{"formula": "wurtzite ZnO with Ca on 25% of the cation sites", "case": "(0001) film at 0% biaxial strain, one quasi-random Zn36Ca12O48 cell", "xc": "r2SCAN+rVV10", "(σxx + σyy)/2 with z along the plane normal, tensile positive [GPa]": 0.1}